Simulation summary

Task: estimate the DFT-PBEsol result for the (100) surface of CoSn4 (P4/nbm) (12.4 Å film).
Answer: surface energy γ 0.99 J/m²

Task: estimate the BEEF-vdW result for the (100) facet of Au2Zr (I4/mmm) (7.1 Å thick layer).
Answer: E_vac − EF 4.28 eV

Q: What does DFT-r2SCAN give for carbon-site silicon in CHf2N (R3m) (site fraction 1/7)?
A: The electronic DOS in a window of about ±0.4 eV centered on the Fermi energy is 0.294 states/eV per atom.

Task: estimate the DFT-PBEsol result for the (10-10) facet of Ga3Ge2PtSr3 (P-62m) (12.4 Å thick layer).
Answer: E_vac − EF 2.70 eV